When the gas-phase dissociative ionization e⁻ + TiCl3(NMe2) → TiCl3 + NMe2⁺ (rearranged) + 2 e⁻ is calculated with r2SCAN-D4//ωB97X-D3(BJ) (remark: not checked against measurements), the thermodynamic threshold energy at 0 K is 9.17 eV.